Calculated properties

## monoclinic WLaON2 (space group #14)
r²SCAN results
5d-projected electron count per La site in the occupied bands: 1.2
occupied La 5d band center relative to the Fermi level: -4.96 eV
4f-projected electron count per La site in the occupied bands: 0.3
occupied La 4f band center relative to the Fermi level: -3.46 eV
5d-projected electron count per W site in the occupied bands: 3.6
occupied W 5d band center relative to the Fermi level: -5.05 eV

## triclinic InK6P3 (space group #1)
r2SCAN+rVV10 results
3p-projected electron count per K site in the occupied bands: 6.0
band center ε_3p − E_VBM of occupied K states: -14.41 eV
5s-projected electron count per In site in the occupied bands: 1.1
band center ε_5s − E_VBM of occupied In states: -5.38 eV
5p-projected electron count per In site in the occupied bands: 1.9
3p-projected electron count per P site in the occupied bands: 4.5